{"compound": "hcp Ni (0001)", "space_group": "P6_3/mmc", "system": "16.1 Å film", "observed": "Ni (Fm-3m): mean surface energy 2.28 J/m²", "method": "WC", "remark": "doubtful: it includes the strain energy of another functional's geometry", "surface energy per unit area [J m⁻²]": 2.2}
{"compound": "ordered CoGe0.5Si0.5 (100)", "space_group": "P2_1", "system": "4.5 Å film", "method": "PBEsol", "surface energy per unit area [J m⁻²]": 1.7}
{"compound": "Na3Cl2Br", "space_group": "I4/mmm", "system": "neutral Cl vacancy, 30-atom cell", "method": "WC", "total magnetization of the cell [μ_B]": 1, "highest spin moment of any atom [μ_B]": 0.018}
{"compound": "TiWAl6", "space_group": "C2/m", "system": "In_Al (next to 8 Al, 2 Ti and 2 W), 1 in 18", "method": "LAK", "remark": "doubtful: it includes the strain energy of another functional's geometry", "ΔE_sub [eV]": 1.4}
{"compound": "Au2O", "space_group": "Pn-3m", "system": "neutral Au vacancy, 24-atom cell, Au-rich", "method": "optB88-vdW", "defect formation enthalpy ΔH_f [eV]": 0.0}
{"compound": "TiGe3Si2N8", "space_group": "Pm", "system": "C_N (site 2 of 8), 1 in 24", "method": "PBE+rVV10L", "calculated max. energy gap near E_F [eV]": 0.957, "calculated occupied-unoccupied gap [eV]": 0.603}
{"compound": "Cu3TaSeS3", "space_group": "R3m", "method": "PET-OMat-S (machine-learned potential)", "isotropic shear modulus μ (Hill approximation) [GPa]": 23.52, "isotropic Young's modulus in the Voigt–Reuss–Hill (VRH) scheme [GPa]": 58.35, "highest Γ-point phonon frequency of the simulation cell [cm⁻¹]": 404.6, "mixing energy relative to Cu3TaS4 and Cu3TaSe4 in the P-43m structure [meV/atom]": -2.341, "Poisson's ratio (Voigt–Reuss–Hill average)": 0.240, "v_L (polycrystal) [km/s]": 3.620}
{"compound": "ordered Si0.125Ge0.875", "space_group": "P-43m", "method": "Tersoff (force field)", "atomic volume [Å³ per atom]": 22}